| crystal | symmetry | case | method | remark | result |
|---|---|---|---|---|---|
| GaAl3Sb4 | P3m1, trigonal | neutral Sb vacancy (VSb) (site 1 of 4), periodic cell with 32 atoms | B1WC | doubtful | net spin moment of the cell 0.500 μB; largest spin moment on one atom 0.039 μB |
| TaCo2Al | Fm-3m | Zn substituting for Co, 1 in 16 | r2SCAN+rVV10 | - | net spin moment of the cell 15.01 μB; largest spin moment on one atom 1.238 μB |
| BeCd4Se5 | I-4, tetragonal | As on the Se site (AsSe) (next to 4 Cd), 1-in-15 replacement | DFT (r2SCAN) | - | net spin moment of the cell 0.999 μB; largest spin moment on one atom 0.314 μB |
| Ti3Rh2Au | P4/mmm, tetragonal | Nb on the Ti site (NbTi) (next to 8 Rh and 4 Ti), 1-in-12 replacement | DFT (r2SCAN) | doubtful | net spin moment of the cell 5.457 μB |
| rock-salt ScN | Fm-3m | Re substituting for Sc, 1 in 16 | DFT (r2SCAN) | - | net spin moment of the cell 2 μB |
| keatite (SiO2) | P43212 | As substituting for Si (site 1 of 2), 1 in 12 | SCAN | - | net spin moment of the cell 1 μB; largest spin moment on one atom 0.234 μB |
| LiCd2GaS4 | I-42m, tetragonal | neutral Ga vacancy (VGa), periodic cell with 32 atoms | DFT (r2SCAN) | - | net spin moment of the cell 3 μB; largest spin moment on one atom 0.398 μB |
| V2WMoTe8 | P3m1, trigonal | neutral vanadium vacancy (Vac_V) (site 1 of 2), periodic cell with 48 atoms | r2SCAN+rVV10 | doubtful: the moment doesn't fit the electron count, so bands are partly filled on this k-mesh | net spin moment of the cell 5.256 μB; largest spin moment on one atom 1.248 μB |
| V2O3F3 | P1, triclinic | Nb on the vanadium site (Nb_V) (site 1 of 4), 1-in-12 replacement | DFT (r2SCAN) | - | net spin moment of the cell 6 μB; largest spin moment on one atom 0.775 μB |
| FeTeO3F | P21/c, monoclinic | neutral O vacancy (VO) (site 3 of 3), periodic cell with 48 atoms | r2SCAN+rVV10 | not the ground state | net spin moment of the cell 38 μB; largest spin moment on one atom 4.056 μB |
| Cs2TeI6 | Fm-3m | neutral I vacancy, 36-atom cell | vdW-DF | - | net spin moment of the cell 1 μB; largest spin moment on one atom 0.452 μB |
| Sr4CaO5 | I4/m, tetragonal | Cu on the Ca site (CuCa), 1-in-4 replacement | TM | - | net spin moment of the cell 1 μB; largest spin moment on one atom 0.555 μB |
| monoclinic Sr2SiO4 | - | Ni on the Si site (NiSi), 1-in-4 replacement | DFT (r2SCAN) | - | net spin moment of the cell 4 μB; largest spin moment on one atom 2.003 μB |
| CoPtF6 | R-3, rhombohedral | Ga on the Co site (GaCo), 1-in-4 replacement | PBEsol+U | doubtful: the moment doesn't fit the electron count, so bands are partly filled on this k-mesh | net spin moment of the cell 8.86 μB; largest spin moment on one atom 2.764 μB |
| HfSe | I41md | Bi substituting for Hf, 1 in 18 | r2SCAN+rVV10 | doubtful: the moment doesn't fit the electron count, so bands are partly filled on this k-mesh | net spin moment of the cell 0.631 μB; largest spin moment on one atom 0.071 μB |
| delafossite PdCoO2 | R-3m | Nb substituting for Co, 25% Nb | DFT-LDA | doubtful: the smearing may have much effect on the result | net spin moment of the cell 0.000 μB; largest spin moment on one atom 0.000 μB |